DFT results

C15 NpIr2; DFT-r2SCAN; magnetic moment per atom 1.19 μB per atom
TlSrF3 (R3c); r2SCAN+rVV10; magnetic moment per atom 0.00 μB per atom
rhombohedral LiLaTc2O6 (R32); DFT-r2SCAN; magnetic moment per atom 0.00 μB per atom
hexagonal Zr2BeC2 (P63/mmc); DFT-r2SCAN; magnetic moment per atom 0.00 μB per atom
2Ha-tantalum diselenide; rev-vdW-DF2; magnetic moment per atom 0.00 μB per atom
Rb2MoBr4 (P4/mmm); r2SCAN+U; magnetic moment per atom 0.00 μB per atom
tetragonal K3V4F13 (I4/mmm); r2SCAN+U; magnetic moment per atom 0.00 μB per atom
BaAuSeF (Cmme); r2SCAN+rVV10; magnetic moment per atom 0.00 μB per atom